* a-InGaZnO$_4$ model prepared by cooling at 270 K/ps, O atom (bonded to 4 Zn; 2.75 Å from the defect) at an O vacancy holding one H (charge +1; as H on metal; the missing O was bonded to 1 In, 1 Ga and 2 Zn; nearest metals Ga at 1.9 Å, Zn at 2.0 Å, In at 2.1 Å, Zn at 2.6 Å and Ga at 3.5 Å): r²SCAN (remark: not checked against measurements; a learned potential made the glass; without the cell's charged background, about 0.2 eV higher per unit of positive charge; with the core hole its sign may differ) initial-state O 1s binding energy relative to the average for oxygen in the defect-free film -0.30 eV, initial-state O 1s core-level shift (CLS) from the same atom's binding energy in the pristine structure -0.02 eV